DFT results

According to LDA, a neutral vacant indium site (Va_In) (site 4 of 7) in In7GaSe6S2 [#1] (32-atom supercell) has a computed widest DOS gap near the Fermi level E_F of 0.457 eV and a computed gap between the highest occupied and lowest unoccupied levels of 0.000 eV.
At the r2SCAN level, FeAsO4 [Pmn21] (remark: not the ground state; doubtful) shows a direction-averaged hole mass m_h (harmonic mean) of 1.376 mₑ.
At the r2SCAN level, Ca2ZnNAs (010) [#11] (t_film = 3.8 Å) shows an E_vac − E_CBM of 2.1 eV.
At the r2SCAN level, CuFeSb (100) [#129] (t_film = 9.6 Å) shows a net spin moment of 0.9 μ_B/atom.
At the AM05 level, Na2Cu2ZrS4 (010) [#12] (t_film = 7.4 Å) shows a valence band maximum below the vacuum level of 4.7 eV.
At the r2SCAN+D4 level, an arsenic-for-tellurium substitution (As_Te) in Mg2SiTe4 [#121] (1 out of 20) (remark: doubtful: it includes the strain energy of another functional's geometry) shows a substitution energy of 1.3 eV.
According to r2SCAN, CdHg2Zn2Se5 (100) [#119] (t_film = 8.3 Å) has an E_vac − E_CBM of 4.4 eV.
At the HSEsol level, ordered FrBr0.8I0.2 (100) [#71] (t_film = 7.9 Å) shows a computed direct band gap of 4.063 eV.
At the PBEsol level, LaRhSb2 [P4/nmm] shows a compression modulus of 79 GPa.
At the TASK level, CsHgBrI2 (010) [#11] (t_film = 10.1 Å) shows an E_vac − E_CBM of 3.3 eV.
According to PBEsol, In6AlAs6Sb [#160] has a compression modulus of 55 GPa.
At the SevenNet-l3i5+D3(BJ) (machine-learned potential) level, BaSr2Si3O9 [#160] shows a polycrystalline shear wave velocity of 4.032 km s⁻¹ and an elastic Debye temperature θ_D of 596.2 K.
According to r2SCAN+rVV10, a sheet of TiCr3Te8 [R-3m] (1 layer) has an enthalpy of formation of -0.4 eV/atom.
According to r2SCAN+D3(BJ), I substituting for Cl (site 2 of 2) in Cu2SnCl6 [R3] (1 in 24) has a substitution energy of 0.8 eV.
According to r2SCAN, Ni substituting for Ag in RbAgHgSe2 [C2/m] (1 in 6) (remark: doubtful: the moment doesn't fit the electron count, so bands are partly filled on this k-mesh) has a total magnetic moment per cell of 1.111 Bohr magnetons and a largest atomic spin magnetic moment of 1.000 Bohr magnetons.
At the PBEsol level, RuIr3 [#221] shows an electronic density of states near the Fermi level (within about 0.4 eV) of 0.884 states/eV per atom.
At the r2SCAN level, a (010)-cut slab of TaW2Mo (thickness ≈ 11 Å, indices referred to the ordered cell, Ti substituted for the outermost Mo) shows a work function φ of 4.8 eV.
According to HSE06, Cr2SbTe6 (11-20) [#162] (t_film = 7.0 Å) (remark: not the ground state) has a computed band-gap energy of 0.0 eV.
According to PET-OMat-S (machine-learned potential), Fe5Ag3PtNi [Pmm2] (remark: doubtful: the cell and its end members may not have kept one structure) has an energy relative to the composition-weighted average of Fe5Pt4Ni and Fe5Ag4Ni in their Pmmm forms of -2.737 meV atom⁻¹.
According to LDA, Cd4SeTe2S [#6] has a computed band-gap energy of 0.0 eV.
At the optB88-vdW level, BaCrO4 (001) [#63] (t_film = 4.0 Å) shows a valence band maximum below the vacuum level of 6.5 eV.
At the LDA level, P substituting for Ge (site 2 of 5) in Sn2Ge5 [P-1] (1 in 20) (remark: doubtful) shows a substitution energy of 0.4 eV.
According to PBEsol, a neutral phosphorus-on-arsenic antisite (P_As) (site 2 of 3) in In6N2PAs3 [#1] (24-atom cell, chemical potentials of the pure elements) has an energy of formation of 0.0 eV.
At the HSE06 level, In3NP2 (110) [#36] (t_film = 7.7 Å) shows a computed direct band gap of 1.835 eV.